When TiNbS6 (space group Pm) (element: Ti) is calculated with r²SCAN+U+V (U and V by linear response), the highest r2SCAN+U+V on-site magnetic moment is 0.00 μB.